crystal	symmetry	system	theory	remark	result
diamond cubic silicon	#227	pair made of F at an interstitial site and Bi on a lattice site, spin state with total moment 0 μB for defect charge +2 and 1 μB for defect charge +1	r²SCAN	one charge is never the lowest (negative U); the pair isn't bound at some charges; from an extrapolated curve; such values missed their lab check	reorganization energy in charge state +1, from the optimized geometry of charge state +2 0.06 eV; Huang–Rhys S of the final charge state +1 after a vertical transition at the geometry of charge state +2 4.8
monoclinic hafnium oxide	#14	pair made of Cu at an interstitial site and Sc at the Hf position, spin magnetic moments of 0 and 1 μB in charge states 0 and -1, respectively, metastable in charge state 0	DD-r2SCAN	one charge is never the lowest (negative U); such values missed their lab check	reorganization energy in charge state 0, from the optimized geometry of charge state -1 1.34 eV; Huang–Rhys S of the final charge state 0 after a vertical transition at the geometry of charge state -1 37; ħΩ (charge 0, 0/-1 configuration coordinate) 31 meV; ħΩ (charge -1, 0/-1 configuration coordinate) 29 meV
diamond (carbon)	-	Y on a lattice site, spin state with total moment 0 μB for defect charge +1 and 1 μB for defect charge 0	HSE06	the spin is unsure; may be a broken-symmetry spin state; such values missed their lab check	reorganization energy in charge state +1, from the optimized geometry of charge state 0 0.09 eV; Huang–Rhys S of the final charge state +1 after a vertical transition at the geometry of charge state 0 1.1; ħΩ (charge +1, +1/0 configuration coordinate) 79 meV; reorganization energy in charge state 0, from the optimized geometry of charge state +1 0.09 eV; Huang–Rhys S of the final charge state 0 after a vertical transition at the geometry of charge state +1 1.1; ħΩ (charge 0, +1/0 configuration coordinate) 80 meV
wurtzite gallium nitride	-	pair made of the Ga vacancy and Zn at the Ga position, spin magnetic moments of 0 and 1 μB in charge states 0 and -1, respectively, metastable in charge state -1	HSE06	the same atoms are lower as another defect; such values missed their lab check	reorganization energy in charge state 0, from the optimized geometry of charge state -1 0.99 eV; Huang–Rhys S of the final charge state 0 after a vertical transition at the geometry of charge state -1 22; ħΩ (charge 0, 0/-1 configuration coordinate) 41 meV; reorganization energy in charge state -1, from the optimized geometry of charge state 0 0.98 eV; Huang–Rhys S of the final charge state -1 after a vertical transition at the geometry of charge state 0 24; ħΩ (charge -1, 0/-1 configuration coordinate) 38 meV